Simulation summary

1. Cd₅STe₅Zn (P3m1, #156): optB86b-vdW (remark: doubtful: it includes the strain energy of another functional's geometry) formation enthalpy -0.40 eV atom⁻¹
2. AlHfPd₂ (P6₃/mmc, #194): DFT (r2SCAN) formation enthalpy -0.85 eV atom⁻¹
3. Sc4Se3STe2 (C2): DFT (LDA) formation enthalpy -1.60 eV atom⁻¹
4. BNbO₄ (F4̄3m, #216): BEEF-vdW formation enthalpy -2.52 eV atom⁻¹